Computed values

According to PBEsol, wurtzite cadmium(II) oxide (ε_biax = +1% in the (0001) plane) has a min. optical phonon freq. at Γ (imag. as negative) of 57.51 cm⁻¹.

At the PBEsol level, NiSi (nickel monosilicide) (Pmmn, #59) (P = 8 GPa) shows a min. optical phonon freq. at Γ (imag. as negative) of 205.1 cm⁻¹.

At the WC level, ordered In0.25Al0.75 (P-6m2, #187) shows a min. optical phonon freq. at Γ (imag. as negative) of 30.71 cm⁻¹.

According to r²SCAN, luzonite Ga3AlAs4 (P-43m) (at 4 GPa) has a min. optical phonon freq. at Γ (imag. as negative) of 75.92 cm⁻¹ and a ⟨ε∞⟩ of 10.14.

At the PET-MAD-S 1.6+D3(BJ) (machine-learned potential) level, BaHgF2Cl2 (R-3m, #166) shows a min. optical phonon freq. at Γ (imag. as negative) of -100.7 cm⁻¹.

According to r²SCAN, Sc2AlN3 (P-3m1, #164) has a min. optical phonon freq. at Γ (imag. as negative) of 186.6 cm⁻¹, a ⟨ε∞⟩ of 8.036 and a direction-averaged n(0) of 2.835.

At the PBEsol level, NbN (I41md) shows a min. optical phonon freq. at Γ (imag. as negative) of 222.9 cm⁻¹.

At the MACE-MPA-0 (machine-learned potential) level, ScInGa2O6 (Cm, #8) shows a min. optical phonon freq. at Γ (imag. as negative) of 74.59 cm⁻¹.

According to SevenNet-0 (machine-learned potential), Sn2Ge3Pb3 (Pm, #6) has a min. optical phonon freq. at Γ (imag. as negative) of 25.13 cm⁻¹.

According to SevenNet-l3i5 (machine-learned potential), BaTaPO2 (P4/mmm) has a min. optical phonon freq. at Γ (imag. as negative) of -245.1 cm⁻¹.

According to PBE, Heusler Ni2MnGe has a min. optical phonon freq. at Γ (imag. as negative) of 131.3 cm⁻¹.

According to SevenNet-l3i5 (machine-learned potential), ScNaZr2O6 (I-42m, #121) has a min. optical phonon freq. at Γ (imag. as negative) of -225.0 cm⁻¹.

According to Tersoff (force field), ordered Ge0.375Si0.625 (Amm2, #38) (ε_biax = +1.5% in the (001) plane) has a min. optical phonon freq. at Γ (imag. as negative) of 123.4 cm⁻¹.

According to PET-MAD-S 1.6+D3(BJ) (machine-learned potential), CdI2-type hafnium(IV) selenide (ε_biax = -1% in the (0001) plane) has a min. optical phonon freq. at Γ (imag. as negative) of 112.0 cm⁻¹.

At the r²SCAN level, a sheet of Sn2CO2 shows a min. optical phonon freq. at Γ (imag. as negative) of 112.5 cm⁻¹.

According to PBE, vacancy-ordered double perovskite cesium hexachlorostannate(IV) (in the unit cell of Tl2SnCl6) has a min. optical phonon freq. at Γ (imag. as negative) of 52.69 cm⁻¹, a ⟨ε∞⟩ of 3.023, a direction-averaged n(0) of 1.739 and a birefringence (ne − no) of 0.000. When unstrained Cs2SnCl6 (Fm-3m) is measured, the refractive index is 1.647 (at 589 nm).

According to PET-OMAD-S (machine-learned potential), ordered W0.5Mo0.5Ru3 (P-6m2, #187) has a min. optical phonon freq. at Γ (imag. as negative) of 92.61 cm⁻¹.

According to MACE-MPA-0+D3(BJ) (machine-learned potential), ordered Hf0.5Ti0.5S2 (P-3m1, #164) has a min. optical phonon freq. at Γ (imag. as negative) of 29.02 cm⁻¹.

According to MACE-MPA-0 (machine-learned potential), BaSrNb2O6 (P4/mmm, #123) has a min. optical phonon freq. at Γ (imag. as negative) of 46.91 cm⁻¹.

At the PET-OMAD-S (machine-learned potential) level, In3Ga2As2Sb3 (R3m, #160) shows a min. optical phonon freq. at Γ (imag. as negative) of 27.06 cm⁻¹.

At the GFN1-xTB (tight binding) level, Ga4Al3As6Bi (I-4m2, #119) shows a min. optical phonon freq. at Γ (imag. as negative) of -28.55 cm⁻¹.

According to PBEsol+D3(BJ), alpha-stannous oxide (P4/nmm, #129) (ε_biax = +1.5% in the (001) plane) has a min. optical phonon freq. at Γ (imag. as negative) of 115.6 cm⁻¹.

At the PET-OMat-S (machine-learned potential) level, Cu2GaScSe4 (I-4) shows a min. optical phonon freq. at Γ (imag. as negative) of 51.20 cm⁻¹.

At the PET-MAD-S 1.6 (machine-learned potential) level, a free-standing 2D crystal of ZrTiSe2Te2 (+1.5% in-plane biaxial strain) shows a min. optical phonon freq. at Γ (imag. as negative) of 60.94 cm⁻¹.

At the MACE-MPA-0 (machine-learned potential) level, RhCoAl2 (P4/mmm, #123) (uniaxial strain ∥ [100]: -0.75%) shows a min. optical phonon freq. at Γ (imag. as negative) of 168.4 cm⁻¹.

According to MACE-MPA-0 (machine-learned potential), TiMoCo6 (P-6m2, #187) has a min. optical phonon freq. at Γ (imag. as negative) of 116.8 cm⁻¹.

At the LDA level, cassiterite (stannic oxide) (under uniaxial strain of +2% in the [001] direction, other dimensions fixed) shows a min. optical phonon freq. at Γ (imag. as negative) of 71.99 cm⁻¹.

At the MACE-MPA-0 (machine-learned potential) level, AlTaO4 (Pbcn) shows a min. optical phonon freq. at Γ (imag. as negative) of 82.33 cm⁻¹.

According to PBEsol, Al2InGaO6 (R3, #146) (in the unit cell of Sc2InGaO6) has a min. optical phonon freq. at Γ (imag. as negative) of 110.5 cm⁻¹, a ⟨ε∞⟩ of 4.455, a direction-averaged n(0) of 2.111 and a birefringence (ne − no) of -0.037.

According to r²SCAN, β-tin Si (I41/amd) (-2.4% uniaxial strain along [110]) has a min. optical phonon freq. at Γ (imag. as negative) of 138.7 cm⁻¹.

At the AM05 level, CuBr (P63mc) (on the lattice of CuCl) shows a min. optical phonon freq. at Γ (imag. as negative) of -28.24 cm⁻¹.

According to PET-MAD-S 1.6 (machine-learned potential), Mg10Al3Sn (Cm, #8) has a min. optical phonon freq. at Γ (imag. as negative) of 72.52 cm⁻¹.